DFT results

ion-pair dissociation of gaseous Sb(OH) into Sb⁺ and OH⁻ by electron impact by r2SCAN-D4//ωB97X-D3(BJ) (remark: not checked against measurements; an atom's spin-orbit lowering may be too small) → thermochemical threshold energy at 0 K 10.30 eV
wurtzite-type ZnO with beryllium substituted on 25% of the cation sites, (0001) film at 0% biaxial strain, one quasi-random Zn36Be12O48 cell by r2SCAN+rVV10 (remark: not checked against measurements) → electromechanical coupling kt² 5.5 %
atomic Cl adsorbed on amorphous Si3N4 with 4.3 NH2 and 4.3 NH per nm², coverage 0.86 per nm² by rev-vdW-DF2//r2SCAN+rVV10 (remark: not checked against measurements; one small patch, and a learned potential made the glass; the surface is metastable, as it has a lower form; a bond of the surface opens) → adsorption energy (negative if bound) -2.42 eV, adsorption energy (against half a free Cl2 molecule) -1.00 eV
H interstitial near the amorphous Al2O3/amorphous SiO2 interface, 0.3 Å into the amorphous SiO2 from interface 2, bonded to 1 O at charge +1, bonded to 1 Al at charge -1 by HSE (remark: one site in one model; a metastable level; the H stays a proton, with its electrons on the stack's own atoms; this method missed its lab check) → transition level above valence band of amorphous SiO2 (0/-1) 3.08 eV, transition level below conduction band of amorphous SiO2 (0/-1) 4.39 eV
(221) symmetric tilt boundary about the [1-10] axis in rutile-phase SnO2 by r²SCAN (remark: not checked against measurements) → grain boundary energy 1.679 J/m², excess volume per area 0.07 Å
gaseous TaH2F2, name: difluorodihydridotantalum by ωB97X-D3(BJ) → Hirshfeld charge on the Ta atom 0.69 e, Hirshfeld charge on each H atom -0.13 e, Hirshfeld charge on each F atom -0.22 e, Hirshfeld spin population on the Ta atom 0.92, Hirshfeld spin population on each H atom 0.03, Hirshfeld spin population on each F atom 0.01
CuAu-type In0.5Ga0.5As, carbon-carbon pair (C_As–C_As), In and Ga in alternate (001) planes (the real alloy is mostly random), charge +2 by r²SCAN (remark: such values missed their lab check, which had only other elements; one k-point can split like atoms by about 0.3 eV) → initial-state In 3d binding-energy shift from the perfect crystal (one atom 1.5 Å from the defect's centre) 1.22 eV, initial-state In 3d binding-energy shift from the perfect crystal (one atom 2.9 Å from the defect's centre) 1.06 eV, initial-state Ga 2p binding-energy shift from the perfect crystal (one atom 2.9 Å from the defect's centre) 0.30 eV, initial-state In 3d binding-energy shift from the perfect crystal (one atom 3.4 Å from the defect's centre) 0.76 eV, initial-state Ga 2p binding-energy shift from the perfect crystal (one atom 3.9 Å from the defect's centre) 0.12 eV, initial-state Ga 2p binding-energy shift from the perfect crystal (one atom 4.2 Å from the defect's centre) 0.86 eV
clean Si(001)-2×1, strained by +1.5% in its plane, neutral Sn atom on Si's site, 2.44 nm² cell by r2SCAN+rVV10 → mean length of the Sn atom's bonds to the host (in the top atomic layer) 2.69 Å, mean length of the Sn atom's bonds to the host (in the second atomic layer) 2.60 Å, mean length of the Sn atom's bonds to the host (in the third atomic layer (between the dimer rows)) 2.58 Å, mean length of the Sn atom's bonds to the host (in the fourth atomic layer (between the dimer rows)) 2.58 Å, mean length of the Sn atom's bonds to the host (in the fourth atomic layer (under a dimer row)) 2.54 Å, mean length of the Sn atom's bonds to the host (in the sixth atomic layer) 2.54 Å